{"compound": "ZrNb₃Mo₂N₆", "space_group": "P3m1", "method": "PET-OMAD-S (machine-learned potential)", "B_0 [GPa]": 303}
{"compound": "InGa3P3As", "space_group": "P3m1", "method": "r2SCAN", "B_0 [GPa]": 79}
{"compound": "zinc-blende SiGe", "space_group": "F-43m", "method": "PBEsol", "B_0 [GPa]": 82}
{"compound": "rock-salt GeS", "method": "PBEsol", "B_0 [GPa]": 72, "measured": "GeS (alpha-SnS type, Pnma): bulk modulus = 40.7 GPa"}
{"compound": "ordered AlP₀.₇₅As₀.₂₅", "space_group": "Amm2", "method": "PBE+D3(BJ)", "B_0 [GPa]": 84}
{"compound": "Cu6GaPb", "space_group": "Pmm2", "method": "PET-OMAD-S (machine-learned potential)", "B_0 [GPa]": 105}
{"compound": "C15 HfZn2", "space_group": "Fd-3m", "method": "PBEsol", "B_0 [GPa]": 126}
{"compound": "CsCl-type AlRh", "system": "at the lattice parameters of MnRh", "method": "r2SCAN+rVV10", "B_0 [GPa]": 179}
{"compound": "KLaZr₂O₆", "space_group": "P4/mmm", "method": "MACE-MPA-0 (machine-learned potential)", "B_0 [GPa]": 164}
{"compound": "CoNiAu₂Sn₄", "space_group": "C2/m", "method": "SevenNet-l3i5 (machine-learned potential)", "B_0 [GPa]": 94}
{"compound": "ordered MgSn₀.₅Si₀.₅P₂", "space_group": "I4̄", "method": "SevenNet-0 (machine-learned potential)", "B_0 [GPa]": 64}
{"compound": "TiNb₅C₅", "space_group": "Cm", "method": "PET-OMat-S (machine-learned potential)", "B_0 [GPa]": 228}
{"compound": "MgHfAgTl", "space_group": "F4̄3m", "method": "PET-OMat-S (machine-learned potential)", "B_0 [GPa]": 75}
{"compound": "SrPbNb₂O₆", "space_group": "P4/mmm", "method": "PBEsol", "B_0 [GPa]": 192}
{"compound": "Ba3Fe2O5Se", "space_group": "P4/mmm", "method": "MACE-MPA-0 (machine-learned potential)", "B_0 [GPa]": 83}
{"compound": "InBPAs", "space_group": "Pmm2", "method": "PBE", "B_0 [GPa]": 82}
{"compound": "Rh", "space_group": "Fm-3m", "method": "PBE", "B_0 [GPa]": 258, "measured": "bulk modulus = 269 GPa"}
{"compound": "Ta₆AlSiC₄", "space_group": "P6̄m2", "method": "MACE-MPA-0 (machine-learned potential)", "B_0 [GPa]": 265}
{"compound": "TlAlTi2S6", "space_group": "Pmm2", "method": "PBE", "remark": "doubtful: it relaxed to a cell whose proportions differ from the given one's by over 8%", "B_0 [GPa]": 18}
{"compound": "AuGaTe₂", "space_group": "C2/m", "method": "PET-MAD-S 1.6 (machine-learned potential)", "remark": "doubtful: it relaxed to a cell whose proportions differ from the given one's by over 8%", "B_0 [GPa]": 41}
{"compound": "Cr₆RuIrN₂", "space_group": "P4/mmm", "method": "MACE-MPA-0 (machine-learned potential)", "B_0 [GPa]": 244}
{"compound": "Ta₂ReMoP₄", "space_group": "P3m1", "method": "PET-OMat-S (machine-learned potential)", "B_0 [GPa]": 210}
{"compound": "W₃Mo₃Co₇", "space_group": "R3m", "method": "PET-OMat-S (machine-learned potential)", "B_0 [GPa]": 236}
{"compound": "LaAgPb₅", "space_group": "P4/mmm", "method": "PET-OMAD-S (machine-learned potential)", "B_0 [GPa]": 45}